* Fr2KTmCl6 (Fm-3m): r2SCAN+rVV10 n-type DOS effective mass 0.38 m_e, CB effective density of states at 300 K 5.9e+18 per cm³, energy offset of the second conduction band from the first 0.18 eV, effective mass of holes 3.2 m_e, valence band DOS mass 11 m_e, 300 K effective density of valence-band states N<sub>V</sub> 9.4e+20 per cm³
* cesium hexachloroosmate(IV) (Cs<sub>2</sub>OsCl<sub>6</sub>) (Fm-3m, cubic): r2SCAN+rVV10 n-type DOS effective mass 8.5 m_e, CB effective density of states at 300 K 6.2e+20 per cm³, ΔE to next CB (same spin) 0.00 eV, energy of the opposite-spin conduction band minimum above the CBM 1.56 eV, effective mass of holes 10 m_e, valence band DOS mass 12 m_e
* Bi<sub>2</sub>ScO<sub>4</sub>I (P4/mmm, tetragonal): DFT-r2SCAN n-type DOS effective mass 0.25 m_e, CB effective density of states at 300 K 3.1e+18 per cm³, energy offset of the second conduction band from the first 1.56 eV, effective mass of holes 0.66 m_e, valence band DOS mass 3.1 m_e, 300 K effective density of valence-band states N<sub>V</sub> 1.4e+20 per cm³
* TlIn<sub>5</sub>S<sub>7</sub> (P2<sub>1</sub>/m, monoclinic): DFT-r2SCAN n-type DOS effective mass 0.48 m_e, CB effective density of states at 300 K 8.2e+18 per cm³, energy offset of the second conduction band from the first 0.00 eV, effective mass of holes 0.60 m_e, valence band DOS mass 0.64 m_e, 300 K effective density of valence-band states N<sub>V</sub> 1.3e+19 per cm³